Computed values

## alpha-aluminium oxide, Cl at the O position neighboring Ga at the Al position (ClO–GaAl), charge +2, spin 1/2, about C1 symmetry, nucleus: Ga with 4 O at 1.80 to 2.11 Å and 1 Cl at 2.33 Å, part of the defect, 2.63 Å from the atom with the most spin
DD-PBE0 on HSE06 geometries results
quadrupole coupling eQVzz/h of ⁶⁹Ga: 47.8 MHz
net spin on the atom (in its Voronoi cell): 0.000 electrons

## β-gallia (#12), Ca at the Ga position neighboring Zn at the Ga position (CaGa–ZnGa), charge -1, spin 1/2, on the Ga site with 4 O at a mean 1.84 Å and the Ga site with 6 O at a mean 2.00 Å, about C1 symmetry, nucleus: Ga with 4 O at 1.83 to 1.87 Å, 3.43 Å from the atom with the most spin
DD-PBE0 on HSE06 geometries results
quadrupole coupling eQVzz/h of ⁶⁹Ga: -17.2 MHz
net spin on the atom (in its Voronoi cell): -0.001 electrons

## alpha-gallium(III) nitride, Mn at the Ga position (MnGa), charge +1, spin 3/2, about Cs symmetry, nucleus: Ga with 4 N at 1.93 to 2.00 Å, 3.2 Å from the atom with the most spin, mean of 2 alike
HSE06 hybrid DFT results
quadrupole coupling eQVzz/h of ⁶⁹Ga: 16.5 MHz
field-gradient asymmetry η: 0.42
net spin on the atom (in its Voronoi cell): 0.009 electrons
net s spin on the atom (in its PAW sphere): 0.004 electrons
net p spin on the atom (in its PAW sphere): 0.007 electrons

## bixbyite indium sesquioxide, Ga at the In position neighboring N at the O position (GaIn–NO), charge 0, spin 1/2, on the In site with 6 O at a mean 2.19 Å, about C1 symmetry, nucleus: Ga with 4 O at 1.97 to 2.25 Å and 1 N at 2.00 Å, part of the defect, 2.0 Å from the atom with the most spin
PBEsol on HSE06 geometries results
quadrupole coupling eQVzz/h of ⁶⁹Ga: -18.0 MHz
net spin on the atom (in its Voronoi cell): -0.007 electrons

## monoclinic ZrO2 (P21/c), Ga on Zr's site next to La on Zr's site, charge -1, spin 1/2, about C1 symmetry, nucleus: Ga with 5 O at 1.91 to 2.05 Å, part of the defect, 2.89 Å from the atom with the most spin
DD-PBE0 on HSE06 geometries results
remark: this charge is never the stable one
quadrupole coupling eQVzz/h of ⁶⁹Ga: -11.7 MHz
net spin on the atom (in its Voronoi cell): -0.004 electrons

## 2H-aluminum nitride, Ca at the Al position neighboring Ga at the Al position (CaAl–GaAl), charge 0, spin 1/2, about C1 symmetry, nucleus: Ga with 4 N at 1.91 to 1.95 Å, part of the defect, 1.95 Å from the atom with the most spin
HSE06 hybrid DFT results
quadrupole coupling eQVzz/h of ⁶⁹Ga: 20.5 MHz
field-gradient asymmetry η: 0.42
net spin on the atom (in its Voronoi cell): -0.008 electrons
net s spin on the atom (in its PAW sphere): -0.005 electrons
net p spin on the atom (in its PAW sphere): -0.011 electrons
net d spin on the atom (in its PAW sphere): 0.008 electrons

## quartz (silicon dioxide) (#154), Ga at the Si position neighboring a K interstitial defect (Ga_Si–K_i), charge +1, spin 1/2, about C1 symmetry, nucleus: Ga with 4 O at 1.75 to 1.93 Å, part of the defect, 1.93 Å from the atom with the most spin
PBEsol on HSE06 geometries results
remark: HSE06, which gave the structure, may spread the hole too far
quadrupole coupling eQVzz/h of ⁶⁹Ga: 46.6 MHz
net spin on the atom (in its Voronoi cell): -0.007 electrons